Calculated properties

- fcc Co, Zr substitutional: DFT-PBEsol (remark: the same calculation in RPBE missed its lab check) V_rel 8.6 Å3, rate of change of formation energy with (111) in-plane biaxial tensile strain -186 meV/%, ∂E_form/∂ε for [100] uniaxial loading with free lateral relaxation, tensile strain positive -34 meV/%
- cubic CaF2, missing F atom neighboring a missing F atom, global-minimum configuration found for each charge state: DFT-r2SCAN (remark: not checked against measurements) relaxation volume in charge state 0 2.6 Å3, minimum dE_f/dε over defect orientations for biaxial tensile strain in the (001) plane, charge state 0 -39 meV/%, largest (most positive or least negative) strain derivative of the formation energy among defect orientations, (001) biaxial tension, q = 0 -11 meV/%, rate of change of the formation energy with uniaxial-stress tensile strain along [110], q = 0, lowest value over orientations -20 meV/%, highest slope of formation energy vs. tensile strain among defect orientations, uniaxial stress along [110], charge 0 -3 meV/%
- BN (space group #216), Be replacing B neighboring Be replacing B, global-minimum configuration found for each charge state: DFT-HSE06 (remark: the spin is unsure; not checked against measurements) relaxation volume in charge state 0 5.4 Å3, minimum dE_f/dε over defect orientations for biaxial tensile strain in the (001) plane, charge state 0 -246 meV/%, largest (most positive or least negative) strain derivative of the formation energy among defect orientations, (001) biaxial tension, q = 0 -140 meV/%, rate of change of the formation energy with uniaxial-stress tensile strain along [110], q = 0, lowest value over orientations -140 meV/%, highest slope of formation energy vs. tensile strain among defect orientations, uniaxial stress along [110], charge 0 0 meV/%
- C (space group Fd-3m), Al on C's site next to Sn on C's site, in its lowest form at each charge: DD-r²SCAN relaxation volume in charge state 0 23.8 Å3, minimum dE_f/dε over defect orientations for biaxial tensile strain in the (001) plane, charge state 0 -1298 meV/%, largest (most positive or least negative) strain derivative of the formation energy among defect orientations, (001) biaxial tension, q = 0 -1138 meV/%, rate of change of the formation energy with uniaxial-stress tensile strain along [110], q = 0, lowest value over orientations -670 meV/%, highest slope of formation energy vs. tensile strain among defect orientations, uniaxial stress along [110], charge 0 -456 meV/%
- cubic O3Y2 (space group #206), Ca replacing Y neighboring N replacing O, global-minimum configuration found for each charge state: DFT-HSE06 (remark: not checked against measurements) relaxation volume in charge state -1 with the Fermi level at the valence band maximum 6.5 Å3, relaxation volume in charge state -1 with the Fermi level at the conduction band minimum 1.9 Å3
- Al2Pt (space group #225), Br bound to the Pt vacancy, Br in 8-fold Al coordination: DFT-r2SCAN (remark: rough, from a coarse k-mesh) V_rel 18.1 Å3
- diamond-cubic Ge, P substitutional neighboring the vacancy, global-minimum configuration found for each charge state: DFT-HSE06 relaxation volume in charge state 0 -20.7 Å3, minimum dE_f/dε over defect orientations for biaxial tensile strain in the (001) plane, charge state 0 88 meV/%, largest (most positive or least negative) strain derivative of the formation energy among defect orientations, (001) biaxial tension, q = 0 190 meV/%, rate of change of the formation energy with uniaxial-stress tensile strain along [110], q = 0, lowest value over orientations 0 meV/%, highest slope of formation energy vs. tensile strain among defect orientations, uniaxial stress along [110], charge 0 186 meV/%
- monoclinic HfO2, Si replacing Hf neighboring an interstitial Li atom, global-minimum configuration found for each charge state: DD-r²SCAN (remark: not checked against measurements) relaxation volume in charge state -1 with the Fermi level at the valence band maximum 11.0 Å3, relaxation volume in charge state -1 with the Fermi level at the conduction band minimum 9.7 Å3, slope of defect formation energy vs. (001) biaxial tensile strain, charge state -1, Fermi level at VBM -214 meV/%, linear coefficient of E_f(ε) for uniaxial stress in the [100] direction, ε > 0 in tension, charge state -1, ε_F at the VBM -151 meV/%
- Si2N2O (space group Cmc21), Al on Si's site next to P on Si's site, in its lowest form at each charge: DD-r²SCAN (remark: the pair may not be bound; not checked against measurements) relaxation volume in charge state -2 with the Fermi level at the valence band maximum 16.5 Å3, relaxation volume in charge state -2 with the Fermi level at the conduction band minimum -3.8 Å3, slope of defect formation energy vs. (001) biaxial tensile strain, charge state -2, Fermi level at VBM -306 meV/%, linear coefficient of E_f(ε) for uniaxial stress in the [100] direction, ε > 0 in tension, charge state -2, ε_F at the VBM -92 meV/%
- 4H-CSi, Ti replacing Si neighboring an interstitial O atom, global-minimum configuration found for each charge state: DFT-r2SCAN (remark: not checked against measurements) relaxation volume in charge state 0 15.1 Å3, rate of change of formation energy with (001) in-plane biaxial tensile strain at charge 0 -249 meV/%, rate of change of the formation energy with uniaxial-stress tensile strain along [100], q = 0, lowest value over orientations -118 meV/%, highest slope of formation energy vs. tensile strain among defect orientations, uniaxial stress along [100], charge 0 -63 meV/%
- wurtzite AlN (space group #186), Li replacing Al neighboring S replacing N, global-minimum configuration found for each charge state: DFT-HSE06 (remark: not checked against measurements) relaxation volume in charge state -1 with the Fermi level at the valence band maximum 12.8 Å3, relaxation volume in charge state -1 with the Fermi level at the conduction band minimum 5.8 Å3, slope of defect formation energy vs. (001) biaxial tensile strain, charge state -1, Fermi level at VBM -363 meV/%, strain sensitivity of the defect formation energy under [100] uniaxial tensile stress, signed minimum over orientations (q = -1, Fermi level at VBM) -135 meV/%, max ∂E_form/∂ε for [100] uniaxial stress, tension positive, maximum taken over orientations, charge state q = -1, ε_F = VBM -126 meV/%
- alpha-Al2O3 (space group R-3c), Hf on Al's site next to Si on Al's site, in its lowest form at each charge: DFT-HSE06 (remark: the pair may not be bound; not checked against measurements) relaxation volume in charge state +2 with the Fermi level at the valence band maximum 8.7 Å3, relaxation volume in charge state +2 with the Fermi level at the conduction band minimum 25.1 Å3, slope of defect formation energy vs. (001) biaxial tensile strain, charge state +2, Fermi level at VBM -70 meV/%, strain sensitivity of the defect formation energy under [100] uniaxial tensile stress, signed minimum over orientations (q = +2, Fermi level at VBM) -42 meV/%, max ∂E_form/∂ε for [100] uniaxial stress, tension positive, maximum taken over orientations, charge state q = +2, ε_F = VBM -12 meV/%
- Ta (space group Im-3m), Nb on Ta's site next to a vacancy of Ta, in the lowest form on its migration path: DFT-r2SCAN (remark: a rival form or path lies close; the same calculation in PBEsol missed its lab check) V_rel -8.2 Å3
- hexagonal La2O3 (space group #164), F replacing O neighboring Hf replacing La, global-minimum configuration found for each charge state: DD-r²SCAN (remark: not checked against measurements) relaxation volume in charge state -1 with the Fermi level at the valence band maximum 0.8 Å3, relaxation volume in charge state -1 with the Fermi level at the conduction band minimum 0.3 Å3
- wurtzite GaN, Mn replacing Ga neighboring a native N interstitial, global-minimum configuration found for each charge state: DFT-r2SCAN (remark: not checked against measurements) relaxation volume in charge state -1 with the Fermi level at the valence band maximum 11.1 Å3, relaxation volume in charge state -1 with the Fermi level at the conduction band minimum 5.4 Å3, slope of defect formation energy vs. (001) biaxial tensile strain, charge state -1, Fermi level at VBM -213 meV/%, strain sensitivity of the defect formation energy under [100] uniaxial tensile stress, signed minimum over orientations (q = -1, Fermi level at VBM) -95 meV/%, max ∂E_form/∂ε for [100] uniaxial stress, tension positive, maximum taken over orientations, charge state q = -1, ε_F = VBM -60 meV/%
- zinc-blende AsGa, Si replacing Ga neighboring an interstitial H atom, global-minimum configuration found for each charge state: DFT-r2SCAN relaxation volume in charge state 0 -0.6 Å3, rate of change of formation energy with (001) in-plane biaxial tensile strain at charge 0 3 meV/%, rate of change of the formation energy with uniaxial-stress tensile strain along [110], q = 0, lowest value over orientations -2 meV/%, highest slope of formation energy vs. tensile strain among defect orientations, uniaxial stress along [110], charge 0 5 meV/%
- zircon-type HfO4Si, interstitial Ti atom, minimum-energy geometry along the jump path: DFT-r2SCAN (remark: depends on the cell's size; a rival form or path lies close; not checked against measurements) relaxation volume in charge state +4 with the Fermi level at the valence band maximum 14.9 Å3, relaxation volume in charge state +4 with the Fermi level at the conduction band minimum 30.8 Å3
- Si-I, Pd substitutional neighboring an interstitial H atom, global-minimum configuration found for each charge state: DD-r²SCAN (remark: the spin is unsure) relaxation volume in charge state -1 with the Fermi level at the valence band maximum 0.2 Å3, relaxation volume in charge state -1 with the Fermi level at the conduction band minimum 2.9 Å3, lowest (most negative or least positive) strain derivative of the formation energy among defect orientations, (001) biaxial tension, charge state -1, Fermi level at the valence band maximum -53 meV/%, maximum dE_f/dε over defect orientations for biaxial tensile strain in the (001) plane, q = -1, E_F at the VBM 36 meV/%, strain sensitivity of the defect formation energy under [110] uniaxial tensile stress, signed minimum over orientations (q = -1, Fermi level at VBM) -66 meV/%, max ∂E_form/∂ε for [110] uniaxial stress, tension positive, maximum taken over orientations, charge state q = -1, ε_F = VBM 78 meV/%
- periclase (MgO), Ga replacing Mg neighboring Na replacing Mg, global-minimum configuration found for each charge state: DFT-r2SCAN (remark: not checked against measurements) relaxation volume in charge state 0 3.3 Å3, minimum dE_f/dε over defect orientations for biaxial tensile strain in the (001) plane, charge state 0 -50 meV/%, largest (most positive or least negative) strain derivative of the formation energy among defect orientations, (001) biaxial tension, q = 0 -41 meV/%, rate of change of the formation energy with uniaxial-stress tensile strain along [110], q = 0, lowest value over orientations -26 meV/%, highest slope of formation energy vs. tensile strain among defect orientations, uniaxial stress along [110], charge 0 -13 meV/%
- monoclinic Ga2O3, Ge replacing Ga neighboring N replacing O, global-minimum configuration found for each charge state: DD-r²SCAN (remark: not checked against measurements) relaxation volume in charge state 0 1.0 Å3, rate of change of formation energy with (001) in-plane biaxial tensile strain at charge 0 -28 meV/%, formation energy change per unit tensile strain under [100] uniaxial stress, defect charge 0 -26 meV/%
- Au (space group #225), Y replacing Au at the coherent twin interface with (111) twin plane: r²SCAN (VASP) relaxation volume Ω_rel in the bulk-like region distant from the fault 8.8 Å3
- monoclinic O2Zr (space group #14), Ge replacing Zr neighboring Ti replacing Zr, global-minimum configuration found for each charge state: DD-r²SCAN (remark: the pair may not be bound; not checked against measurements) relaxation volume in charge state -3 with the Fermi level at the valence band maximum 12.7 Å3, relaxation volume in charge state -3 with the Fermi level at the conduction band minimum 11.7 Å3
- cubic BAs (space group F-43m), Si on As's site next to a vacancy of B, in its lowest form at each charge: DD-r²SCAN (remark: not checked against measurements) relaxation volume in charge state 0 -1.7 Å3, rate of change of formation energy with (001) in-plane biaxial tensile strain at charge 0 24 meV/%, rate of change of the formation energy with uniaxial-stress tensile strain along [110], q = 0, lowest value over orientations -6 meV/%, highest slope of formation energy vs. tensile strain among defect orientations, uniaxial stress along [110], charge 0 30 meV/%
- CoSi (space group #198), interstitial He atom, a further low-energy site, He surrounded by 3 Si and 4 Co, offset 1.66 Å from the closest undisplaced Si position: DFT-r2SCAN (remark: rough, from a coarse k-mesh) V_rel 7.8 Å3